{"compound": "Sn3AlMn2Si3", "space_group": "No. 65", "method": "r²SCAN", "net magnetic moment μ [Bohr magnetons per atom]": 0.0}
{"compound": "Zn2Ca3O5", "space_group": "No. 31", "method": "r²SCAN", "theoretical density [g/cm³]": 4.23, "energy above the convex hull of competing phases [meV atom⁻¹]": 26, "cohesive energy per atom [eV per atom]": 4.90}
{"compound": "NbFeCaSrO6", "space_group": "No. 9", "system": "(010) face", "method": "r²SCAN", "surface energy γ [J/m²]": 1.2}
{"compound": "VCu3S3", "space_group": "No. 136", "method": "r2SCAN+rVV10", "E_form [eV per atom]": -0.5}
{"compound": "AlCo2LaO5", "space_group": "No. 85", "method": "r2SCAN+U", "cell volume per atom [Å3/atom]": 12}
{"compound": "NaCa3Mn8Si8", "space_group": "P4/mmm", "method": "GGA-PBEsol", "E_form [eV per atom]": -0.3}
{"compound": "ScCa4AsS4", "space_group": "No. 139", "method": "r²SCAN", "cell volume per atom [Å3/atom]": 23}
{"compound": "Bi2ZnFeTe5", "space_group": "Pm", "method": "r2SCAN+rVV10", "largest atomic magnetic moment [μB]": 3.11, "μ_0M [T]": 0.00, "lowest energy among non-FM spin configurations, referenced to FM [meV per magnetic atom]": -129}